{"compound": "Ge(110) surface with each topmost Ge atom bonded to one H atom", "system": "etch step (*Ge)(*GeH)2GeF + HCl(g) → (*GeH)2GeClF + *GeH (HCl breaking the Ge-Ge back bond), A_cell = 1.36 nm²", "method": "r2SCAN+rVV10", "Ge-Cl distance at the transition state (a bond that the reaction forms) [Å]": 2.60, "Ge-H distance at the transition state (a bond that the reaction forms) [Å]": 2.16, "chlorine–hydrogen separation in the transition state for the bond that breaks [angstrom]": 1.37, "TS bond distance of the Ge–Ge bond cleaved in the reaction [angstrom]": 3.13}